First-principles data

the gas-phase reaction [BEt3]2 → 2 BEt3 by ωB97M(2)//PBE0-D3(BJ) (remark: not checked against measurements; the dimer is a loose pair) -> dissociation enthalpy at 298 K 16.6 kJ/mol
gaseous MnO2Cl, name: chlorodioxomanganese by CCSD(T)//ωB97X-D3(BJ) (remark: not checked against measurements; a ground state's spin is unsure; spin-contaminated) -> vertical ionization energy 11.53 eV, adiabatic ionization energy 11.31 eV, vertical electron affinity 2.92 eV
4H-polytype SiC(0001) covered by H, reaction SiH3(g) + H* → SiH4(g) (abstraction by a radical) at a surface Si atom, lateral cell area of 0.98 nm² by r2SCAN+rVV10 -> zero-point correction to the activation barrier (from the adsorbed state) -0.10 eV, zero-point correction to the transition-state energy (relative to the separated reactants) -0.08 eV, zero-point correction to the adsorption energy before reaction 0.01 eV, zero-point correction to the reaction energy (from the separated reactants to the separated products) 0.03 eV
monoclinic gallia, manganese at the gallium position (Mn_{Ga}), charge 0, spin 2, on the Ga site with 6 O at a mean 2.00 Å, about C1 symmetry, nucleus: Ga with 6 O at 1.90 to 2.13 Å, 3.06 Å from the atom with the most spin by PBEsol on HSE06 geometries -> quadrupole coupling eQVzz/h of ⁶⁹Ga 10.7 MHz, net spin on the atom (in its Voronoi cell) 0.006 electrons
zinc-blende indium(III) phosphide [F-43m], antimony at the indium position (Sb_{In}), neutral charge state by DFT (r2SCAN) -> on-site force constant of Sb (in any direction) 7.5 eV/Å²
clean (110) facet of W, tetrakis(dimethylamido)hafnium adsorbed on a full inhibitor layer of 1-hexyne (bound by BuCCH → C6H9* + ½ H2; 5.4 per nm²), less one molecule per cell,, at a gas pressure of 10 Pa, in a 1.48 nm² simulation cell by transition-state theory on rev-vdW-DF2//r2SCAN+rVV10 (remark: not checked against measurements; with estimated vibrations) -> log10 of the equilibrium fractional coverage by the intact molecule, ignoring reactions (250 °C) -11.5
Ti(HBr)(NH2)Br adsorbed on N/Ti-terminated TiN(100) by RPBE//rev-vdW-DF2 (remark: the same calculation in rev-vdW-DF2 missed its lab check; some starts fell apart, so it may be short-lived) -> formation energy (against Ti(s), HBr(g), NH3(g) and H2(g)) -1.92 eV
Ti-substituted ZrO2 (monoclinic, P21/c) with a Ti cation fraction of 6.25%, in-plane lattice fixed to the polar phase's (111) plane at +1% biaxial strain, most stable orientation of this phase, one Zr30Ti2O64 special quasirandom structure by r2SCAN+rVV10 (remark: not checked against measurements) -> shortest edge of the pseudocubic cell 4.935 Å, middle edge of the pseudocubic cell 5.093 Å, longest edge of the pseudocubic cell 5.299 Å